| formula | space group | functional | atomic volume [A^3/atom] |
|---|---|---|---|
| orthorhombic RbSnH | Ama2, #40 | PET-OMAD-S (machine-learned potential) | 29.3 |